Calculated properties

CdZnSe2 (R3m); DFT (PBEsol); bulk modulus: 57 GPa
Al2GaScSe6 (R3); MACE-MPA-0 (machine-learned potential); bulk modulus: 65 GPa
B4PN3 (P-43m); DFT (PBEsol); bulk modulus: 290 GPa
BaBiClO2 (Cmcm); DFT (LDA); bulk modulus: 50 GPa
As3Cu4Mn4P (Amm2); MACE-MPA-0 (machine-learned potential) (remark: not the ground state); bulk modulus: 63 GPa
NiSi2 (I4/mmm); AM05; bulk modulus: 155 GPa
lutetium niobate (P2/c); DFT (PBEsol); bulk modulus: 164 GPa
Hg2STe2Zn (P3m1); Stillinger-Weber (force field); bulk modulus: 53 GPa
2H-silicon carbide; PBE+D4; bulk modulus: 220 GPa; vs experiment: SiC (β (cubic), F-43m): bulk modulus = 224 GPa
Pt (Fm-3m); DFT (PBE); bulk modulus: 252 GPa; vs experiment: bulk modulus = 279 GPa
C2MoSi (R3m); PET-MAD-S 1.6 (machine-learned potential); bulk modulus: 213 GPa
ScLuAl2Se6 (P21/c); SevenNet-0 (machine-learned potential); bulk modulus: 56 GPa
CoPtNi6 (P4/mmm); PET-OMat-S (machine-learned potential); bulk modulus: 203 GPa
Cl8ScTa (P2); SevenNet-l3i5+D3(BJ) (machine-learned potential); bulk modulus: 12 GPa
NbO8SbSc2 (Cm); MACE-MPA-0 (machine-learned potential); bulk modulus: 146 GPa
cubic CsPbF3 (Pm-3m); DFT (PBEsol); bulk modulus: 45 GPa
Be2S3SeZn2 (P3m1); DFT (PBE); bulk modulus: 74 GPa
Ge4PdPt3 (Pm); PET-OMAD-S (machine-learned potential); bulk modulus: 152 GPa
ZrHfN2 (P4/mmm); DFT (LDA); bulk modulus: 293 GPa
O6Pb2TiZr (Amm2); MACE-MPA-0 (machine-learned potential) (remark: doubtful: it relaxed to a cell whose proportions differ from the given one's by over 8%); bulk modulus: 65 GPa; vs experiment: PbZr0.5Ti0.5O3 (alloy): bulk modulus = 76 GPa (ceramic, sample possibly porous)
Ag2AlGaSe4 (Aem2); SevenNet-l3i5 (machine-learned potential); bulk modulus: 48 GPa
fcc copper; DFT (PBEsol); bulk modulus: 166 GPa; vs experiment: bulk modulus = 137 GPa (300 K)
AlKO6Zr2 (Amm2); SevenNet-0 (machine-learned potential); bulk modulus: 61 GPa
Ag2In2S3Se (C2); DFT (PBEsol); bulk modulus: 60 GPa